Calculated properties

Task: estimate the CCSD(T)//ωB97X-D3(BJ) result for gaseous AlMe2(OSiMe3) (name: dimethyl(trimethylsiloxo)aluminium) (remark: not checked against measurements).
Answer: vertical IP 9.77 eV and adiabatic ionisation energy 9.02 eV

Task: estimate the ωB97M-V//ωB97X-D3(BJ) result for gaseous CoF(iPr-amd) (name: (N,N'-diisopropylacetamidinato)fluorocobalt) (remark: not checked against measurements; not a one-electron transition, so may not be a spectrum's first strong band).
Answer: vertical IP 7.75 eV

Task: estimate the B2GP-PLYP-D3(BJ)//ωB97X-D3(BJ) result for gaseous CoCp(CO)(NMe3) (name: carbonyl(cyclopentadienyl)(trimethylamine)cobalt) (remark: not checked against measurements; a ground state's spin is unsure; spin-contaminated).
Answer: vertical IP 5.98 eV, adiabatic ionisation energy 5.30 eV and adiabatic electron affinity EA_ad (anion fragments into a weakly bound complex) 0.59 eV

Task: estimate the B2GP-PLYP-D3(BJ)//ωB97X-D3(BJ) result for gaseous CrO2(OiPr)2 (name: diisopropoxodioxochromium) (remark: not checked against measurements; the double hybrid and the other functionals disagree; spin-contaminated).
Answer: vertical IP 13.16 eV, adiabatic EA 1.15 eV and vertical detachment energy (VDE) of the anion 1.51 eV

Q: What does B2GP-PLYP-D3(BJ)//ωB97X-D3(BJ) give for gaseous ZrCl3(dmae) (name: trichloro(2-dimethylaminoethoxo)zirconium) (remark: not checked against measurements)?
A: The vertical IP is 10.37 eV, the adiabatic IP (cation undergoes rearrangement) is 8.45 eV, the E(neutral) − E(anion) with both at the neutral equilibrium geometry is 0.11 eV, the adiabatic EA is 0.69 eV and the vertical detachment energy (VDE) of the anion is 1.17 eV.

Task: estimate the B2GP-PLYP-D3(BJ)//ωB97X-D3(BJ) result for gaseous Co(CF3)(CO)4 (name: tetracarbonyl(trifluoromethyl)cobalt) (remark: not checked against measurements; the double hybrid and the other functionals disagree).
Answer: vertical IP 10.06 eV and adiabatic ionisation energy 9.59 eV

Task: estimate the ωB97M-V//ωB97X-D3(BJ) result for gaseous BMe2(tBu) (name: (tert-butyl)dimethylborane).
Answer: vertical IP 9.72 eV and adiabatic ionisation energy 8.70 eV

Q: What does PBE0-D3(BJ)//ωB97X-D3(BJ) give for gaseous BBr3(NHMe2) (name: tribromo(dimethylamine)boron) (remark: not checked against measurements)?
A: The vertical IP is 9.04 eV, the adiabatic ionisation energy is 8.77 eV, the adiabatic electron affinity EA_ad (anion fragments into a weakly bound complex) is 0.54 eV and the E(neutral) − E(anion) at the optimised anion geometry (weakly bound fragments) is 3.13 eV.

Q: What does r²SCAN-D4//ωB97X-D3(BJ) give for gaseous CoCl2(OH) (name: dichloro(hydroxo)cobalt) (remark: not checked against measurements; this method's vertical and adiabatic electronic energies are in an impossible order, so at least one is poor)?
A: The vertical IP is 10.39 eV and the adiabatic IP (cation undergoes rearrangement) is 11.32 eV.

Q: What does r²SCAN-D4//ωB97X-D3(BJ) give for gaseous SiF3(iPr-amd) (name: (N,N'-diisopropylacetamidinato)trifluorosilane) (remark: not checked against measurements)?
A: The vertical IP is 8.24 eV and the adiabatic ionisation energy is 7.92 eV.

Q: What does PBE0-D3(BJ)//ωB97X-D3(BJ) give for gaseous NiCl2(tmeda) (name: dichloro(tetramethylethylenediamine)nickel) (remark: not checked against measurements)?
A: The vertical IP is 8.42 eV, the E(neutral) − E(anion) with both at the neutral equilibrium geometry is 0.41 eV, the adiabatic electron affinity (anion optimises to a rearranged structure) is 0.93 eV and the vertical electron detachment energy of the rearranged anion is 2.07 eV.

Task: estimate the CCSD(T)//ωB97X-D3(BJ) result for gaseous Sn(vinyl)3 (name: trivinyltin) (remark: not checked against measurements).
Answer: vertical IP 7.18 eV, adiabatic ionisation energy 6.24 eV, E(neutral) − E(anion) with both at the neutral equilibrium geometry 1.33 eV, adiabatic EA 2.02 eV and vertical detachment energy (VDE) of the anion 2.57 eV

Task: estimate the CCSD(T)//ωB97X-D3(BJ) result for gaseous Si(NEtMe)(OMe)2 (name: (ethylmethylamido)dimethoxosilicon) (remark: not checked against measurements).
Answer: vertical IP 7.01 eV, adiabatic ionisation energy 5.53 eV, E(neutral) − E(anion) with both at the neutral equilibrium geometry 0.44 eV, adiabatic EA 1.31 eV and vertical detachment energy (VDE) of the anion 2.15 eV

Task: estimate the B2GP-PLYP-D3(BJ)//ωB97X-D3(BJ) result for gaseous BMe3(SMe2) (name: (dimethyl sulfide)trimethylboron) (remark: not checked against measurements).
Answer: vertical IP 9.43 eV and adiabatic ionisation energy 8.37 eV

Q: What does CCSD(T)//ωB97X-D3(BJ) give for gaseous WCl5(OH) (name: pentachloro(hydroxo)tungsten) (remark: not checked against measurements)?
A: The vertical IP is 10.96 eV, the adiabatic ionisation energy is 9.94 eV, the E(neutral) − E(anion) with both at the neutral equilibrium geometry is 3.70 eV, the adiabatic EA is 4.00 eV and the vertical detachment energy (VDE) of the anion is 4.11 eV.

Q: What does CCSD(T)//ωB97X-D3(BJ) give for gaseous AlCl2(OCH2CF3) (name: dichloro(2,2,2-trifluoroethoxo)aluminium) (remark: not checked against measurements)?
A: The vertical IP is 11.46 eV, the adiabatic ionisation energy is 10.70 eV, the adiabatic EA is 1.19 eV and the vertical detachment energy (VDE) of the anion is 2.89 eV.